DFT results

Formula & Case & Method & Remark & Reaction energy (each species adsorbed separately) [eV] \\
\hline
reaction Ru(acac)(CO)* → Ru(acac)* + CO* on Ru(0001) & acac: acetylacetonate & rev-vdW-DF2 & this method puts whole depositions too far uphill & 0.16 \\